DFT results

Q: What does r2SCAN meta-GGA give for LaInF6 [C2]?
A: The magnetic moment is 0.00 μB/atom.

Q: What does r²SCAN+U+rVV10 give for Cl4 Cs1 Mo1 [#63]?
A: The magnetic moment is 0.00 μB/atom.

Q: What does r2SCAN meta-GGA give for Ca3 Pa2 Si10 [#166]?
A: The magnetic moment is 0.00 μB/atom.

Task: estimate the DFT (PBE) result for LaSmAsTe [P21/m] (remark: 4f moments left out).
Answer: magnetic moment 0.00 μB/atom

Q: What does r2SCAN meta-GGA give for half-Heusler LiMgSb?
A: The magnetic moment is 0.00 μB/atom.

Q: What does r2SCAN meta-GGA give for F8 Pd1 Pt1 [#5]?
A: The magnetic moment is 0.00 μB/atom.

Task: estimate the r2SCAN meta-GGA result for Al1 Au2 Zr1 [#225].
Answer: magnetic moment 0.00 μB/atom

Task: estimate the r²SCAN+rVV10 result for ordered In0.5Al0.5F2 [#113].
Answer: magnetic moment 0.00 μB/atom

Q: What does r²SCAN+U give for K2AgCrCl6 [P-3m1]?
A: The magnetic moment is 0.00 μB/atom.

Task: estimate the r2SCAN meta-GGA result for tungsten hemiboride (W2B) [#140].
Answer: magnetic moment 0.00 μB/atom

Task: estimate the r²SCANh result for tellurium(IV) oxide (TeO2) [#152].
Answer: magnetic moment 0.00 μB/atom

Task: estimate the r2SCAN meta-GGA result for Ge1 Pa2 U1 [#123].
Answer: magnetic moment 0.00 μB/atom